First-principles data

r2SCAN on HSE06 geometries gives a nearest-neighbor Ti$_{\mathrm{Hf}}$–v$_{\mathrm{Si}}$ pair in HfSiO$_{4}$ in I4$_{1}$/amd, No. 141 (charge -1, spin 1/2, about C2v symmetry, nucleus: Ti with 6 O at 1.75 to 2.37 Å, part of the defect, 3.43 Å from the atom with the most spin) (remark: transition-metal guests' couplings missed their lab check; in a test radical the isotropic part was over 25% off the all-electron value) an isotropic HFCC of titanium-47 of 0.07 MHz and a dipolar hyperfine constant T for ⁴⁷Ti (A∥ = a$_{iso}$ + 2T) of -0.07 MHz.

hybrid DFT (HSE06) predicts that a nearest-neighbor Ti$_{\mathrm{Al}}$–Zn$_{\mathrm{Al}}$ pair in w-AlN (charge +1, spin 1/2, about Cs symmetry, nucleus: Ti with 4 N at 1.89 to 1.93 Å, part of the defect, 4.95 Å from the atom with the most spin) (remark: transition-metal guests' couplings missed their lab check) has an isotropic HFCC of titanium-47 of -2.10 MHz and a dipolar hyperfine constant T for ⁴⁷Ti (A∥ = a$_{iso}$ + 2T) of -0.20 MHz.

r2SCAN on HSE06 geometries predicts that Si on C's site next to Ti on Si's site in 4H-SiC in P63mc (4H polytype, charge +1, spin 1/2, on the quasi-cubic site of C and the quasi-cubic site of Si, about C3v symmetry, nucleus: Ti with 4 C at 1.97 to 2.16 Å and 4 Si at 2.49 to 2.57 Å, part of the defect, 2.49 Å from the atom with the most spin) (remark: transition-metal guests' couplings missed their lab check; much of the isotropic part may be the PAW potential's error; the orbital term is left out, and may be large; in a test radical the isotropic part was over 25% off the all-electron value) has an isotropic HFCC of titanium-47 of 1.96 MHz.

DD-PBE0 on HSE06 geometries predicts that Ru on Ti's site in rutile TiO2 in P42/mnm (charge 0, spin 1, about D2h symmetry, nucleus: Ti with 6 O at 1.91 to 1.99 Å, 3.59 Å from the atom with the most spin, mean of 4 alike) (remark: hardly checked against measurements for such a metal) has an isotropic HFCC of titanium-47 of -0.40 MHz and a dipolar hyperfine constant T for ⁴⁷Ti (A∥ = a$_{iso}$ + 2T) of -0.28 MHz.

DD-PBE0 on HSE06 geometries gives Li on Ga's site next to Ti on Ga's site in β-Ga2O3 in C2/m (charge +2, spin 3/2, on the Ga site with 4 O at a mean 1.84 Å and the Ga site with 6 O at a mean 2.00 Å, about Cs symmetry, nucleus: Ti with 6 O at 1.88 to 2.13 Å, part of the defect, 3.65 Å from the atom with the most spin) (remark: transition-metal guests' couplings missed their lab check; the ground state is unsure) an isotropic HFCC of titanium-47 of 0.04 MHz and a dipolar hyperfine constant T for ⁴⁷Ti (A∥ = a$_{iso}$ + 2T) of -0.04 MHz.

r2SCAN on HSE06 geometries gives a nearest-neighbor Ti$_{\mathrm{Hf}}$–Zr$_{\mathrm{Hf}}$ pair in monoclinic HfO$_{2}$ in P2$_{1}$/c, No. 14 (charge -1, spin 1/2, about C1 symmetry, nucleus: Ti with 7 O at 2.03 to 2.32 Å, part of the defect and with the most spin) (remark: transition-metal guests' couplings missed their lab check; much of the isotropic part may be the PAW potential's error; the orbital term is left out, and may be large; in a test radical the isotropic part was over 25% off the all-electron value) an isotropic HFCC of titanium-47 of 23.5 MHz.

hybrid DFT (HSE06) predicts that Tc on Ti's site in tetragonal SrTiO3 in I4/mcm (charge -1, spin 1, about C2h symmetry, nucleus: Ti with 6 O at 1.92 to 1.99 Å, 3.9 Å from the atom with the most spin, mean of 2 alike) (remark: hardly checked against measurements for such a metal; some of the distortion may be the host's own) has an isotropic HFCC of titanium-47 of 1.28 MHz and a dipolar hyperfine constant T for ⁴⁷Ti (A∥ = a$_{iso}$ + 2T) of -0.14 MHz.